Formula & Case & Theory & Remark & Result \\
\hline
CH$_{2}$C adspecies on the Si termination of C54 TiSi$_{2}$(111) & - & RPBE//rev-vdW-DF2 & the same calculation in rev-vdW-DF2 missed its lab check & formation energy (against CH4(g) and H2(g)) 3.02 eV \\
one added water molecule (whole or as two hydroxyls) in amorphous InGaZnO4 of low density (5.53 g/cm³) & at a site beside a void where it rests at charge 0 as two hydroxyls, with O bonded to Ga at 1.97 Å, Zn at 2.01 Å, and O bonded to Ga at 1.90 Å, Ga at 1.91 Å, Fermi level at the conduction band minimum, against water vapour & DFT-r2SCAN & a learned potential made the glass; not checked against measurements, and a related check on crystals missed; without dispersion; one site in one model; includes a lasting rearrangement of the glass & formation energy (charge 0) -1.25 eV \\
incoming B atom adsorbed on Rh(111) with 23.8 B per nm² already on the surface & surface cell area 1.01 nm² & r2SCAN+rVV10//rev-vdW-DF2 & the same calculation in rev-vdW-DF2 missed its lab check on clean surfaces; the surface itself rearranges; the layer has a lower arrangement that the search missed; the slab's lower magnetic state isn't used & formation energy (against BH3(g) and H2(g)) -1.99 eV; change in adsorption energy from the clean surface (positive if weaker) -0.55 eV \\
interstitial O$_{2}$ molecule in amorphous In-Ga-Zn oxide (In:Ga:Zn = 1:3:6) & E$_{F}$ = E$_{CBM}$, with respect to O$_{2}$(g), site bordering a void, geometry at charge 0: spin-triplet O$_{2}$, both O atoms without metal bonds & DFT-r2SCAN & a learned potential made the glass; not checked against measurements, and a related check on crystals missed; without dispersion; one site in one model & formation energy (charge 0) 0.76 eV; formation energy (charge -1) -0.04 eV \\
PF adsorbed on the Al/Ni termination of NiAl(110) & - & r2SCAN+rVV10//rev-vdW-DF2 & the same calculation in rev-vdW-DF2 missed its lab check & formation energy (against HF(g), PH3(g) and H2(g)) -1.57 eV \\
CH$_{3}$N(CH$_{2}$)CH$_{2}$ adsorbed on the Al/Ir termination of IrAl(110) & - & optB88-vdW//rev-vdW-DF2 & the same calculation in rev-vdW-DF2 missed its lab check & formation energy (against CH4(g), NH3(g) and H2(g)) 1.98 eV \\
interstitial oxygen in amorphous gallium zinc oxide (Ga:Zn = 5:1) & at a site where it rests at charge 0 as a peroxide ion, with O bonded to Zn at 2.05 Å, Ga at 2.11 Å, Ga at 2.34 Å, and O bonded to Ga at 1.83 Å, Fermi level at the conduction band minimum, against ½O2 & DD-PBE0 & a learned potential made the glass; not checked against measurements, and a related check on crystals missed; a single hole may be bound too weakly; one site in one model & formation energy (charge -1) -0.70 eV \\
Hf(cyclo[CCHCHCHCH]) adsorbed on Hf/N-terminated HfN(100) & - & rev-vdW-DF2 & this method missed its lab check; the program warned about an electronic state & formation energy (against Hf(s), CH4(g) and H2(g)) 5.54 eV \\
SiH$_{2}$Cl adsorbate on Ni(111) & - & r2SCAN+rVV10//rev-vdW-DF2 & the same calculation in rev-vdW-DF2 missed its lab check & formation energy (against SiH4(g), HCl(g) and H2(g)) -2.76 eV \\
Ir(CH$_{2}$CHCH$_{2}$)(CO) adsorbate on Ir(111) & - & rev-vdW-DF2 & this method missed its lab check & formation energy (against Ir(s), CH4(g), H2O(g) and H2(g)) 3.61 eV \\
CF2C(O)CCO adsorbed on Cu(111) & - & optB88-vdW//rev-vdW-DF2 & the same calculation in rev-vdW-DF2 missed its lab check & formation energy (against H2O(g), CH4(g), HF(g) and H2(g)) 8.42 eV \\
Ti(CH3CH(CH3)OH)(CH3CH(CH3)O)2(NH2) adsorbed on N/Ti-terminated TiN(100) & - & RPBE//rev-vdW-DF2 & the same calculation in rev-vdW-DF2 missed its lab check & formation energy (against Ti(s), CH4(g), H2O(g), NH3(g) and H2(g)) 5.20 eV \\
interstitial oxygen in amorphous indium gallium zinc oxide (In:Ga:Zn = 1:3:2) & at a site where it rests at charge 0 as a peroxide ion, with O bonded to Ga at 1.87 Å, Zn at 2.03 Å, and O bonded to Zn at 2.13 Å, In at 2.20 Å, Fermi level at the conduction band minimum, against ½O2 & DFT-HSE06 & a learned potential made the glass; not checked against measurements, and a related check on crystals missed; one site in one model; includes a lasting rearrangement of the glass & formation energy (charge 0) 0.86 eV \\
interstitial fluorine in amorphous indium gallium zinc oxide (In:Ga:Zn = 1:1:4) & site where it relaxes to a fluoride ion in the -1 charge state, F coordinated to Ga (2.05 Å) and In (2.22 Å), Fermi level at the CBM, relative to ½F$_{2}$ & DFT-r2SCAN & a learned potential made the glass; not checked against measurements; one site in one model; includes a lasting rearrangement of the glass & formation energy (charge -1) -3.13 eV \\
SiH$_{3}$ on the Si-terminated (10$\bar{1}$2) surface of TaSi$_{2}$ precovered with 9.2 Cl/nm² & surface cell area 1.53 nm² & optB88-vdW//rev-vdW-DF2 & the same calculation in rev-vdW-DF2 missed its lab check on clean surfaces; the surface itself rearranges; the layer rearranges into a higher form than its reference, and a lower one may exist; may include a further rebuilding of the surface; the layer is metastable & formation energy (against SiH4(g) and H2(g)) 0.70 eV; change in adsorption energy from the clean surface (positive if weaker) 1.52 eV \\
Ru(cyclo[CH$_{2}$CHCHCHCHCH]) adsorbed on Ru(0001) & - & optB88-vdW//rev-vdW-DF2 & the same calculation in rev-vdW-DF2 missed its lab check & formation energy (against Ru(s), CH4(g) and H2(g)) 5.76 eV \\
interstitial H near the interface of amorphous ZrO2 on amorphous SiO2 & 4.6 Å into the amorphous ZrO2 from interface 1, bonded to 1 O at charge +1, bonded to 3 Zr at charge -1, Fermi level at the VBM of amorphous ZrO2, against H2 molecules & HISS & one site in one model; its depth differs with its charge; not checked against measurements & formation energy (charge -1) 4.89 eV \\
Al(Me-amd) adsorbed on Al-terminated RuAl(100) & Me-amd: N,N'-dimethylacetamidinate & r2SCAN+rVV10//rev-vdW-DF2 & the same calculation in rev-vdW-DF2 missed its lab check & formation energy (against Al(s), CH4(g), NH3(g) and H2(g)) 3.95 eV \\
CH$_{2}$CHC adsorbed on the Ni/Si termination of NiSi(111) & - & optB88-vdW//rev-vdW-DF2 & the same calculation in rev-vdW-DF2 missed its lab check & formation energy (against CH4(g) and H2(g)) 2.95 eV \\
SiBr$_{2}$Cl* on Si-terminated Mo$_{3}$Si(110) & - & optB88-vdW//rev-vdW-DF2 & the same calculation in rev-vdW-DF2 missed its lab check & formation energy (against HCl(g), SiH4(g), HBr(g) and H2(g)) -4.05 eV \\
incoming O atom adsorbed on Mo(110) with 4.6 O per nm² already on the surface & surface cell area 1.75 nm² & RPBE//rev-vdW-DF2 & the same calculation in rev-vdW-DF2 missed its lab check on clean surfaces & formation energy (against H2O(g) and H2(g)) -1.20 eV \\
SiClN(C(CH3)(NCH3))(CH3) adsorbed on Co/Si-terminated CoSi(100) & - & optB88-vdW//rev-vdW-DF2 & the same calculation in rev-vdW-DF2 missed its lab check & formation energy (against CH4(g), NH3(g), SiH4(g), HCl(g) and H2(g)) 1.21 eV \\
SiH$_{2}$ adsorbed on the (010) surface of ScSi with mixed Sc/Si termination (lattice parameters c < a < b) & - & rev-vdW-DF2 & this method missed its lab check; the program warned about an electronic state & formation energy (against SiH4(g) and H2(g)) -0.76 eV \\
interstitial chlorine in amorphous indium gallium zinc oxide (In:Ga:Zn = 10:1:1) & vs. ½Cl$_{2}$, Fermi level set to the CB edge, relaxed site structure for q = -1: twofold-coordinated chloride, r(Cl–Zn) = 2.37 Å and r(Cl–In) = 2.72 Å & HSE06 (relaxed in HSE06) & a learned potential made the glass; not checked against measurements; one site in one model & formation energy (charge -1) -1.26 eV \\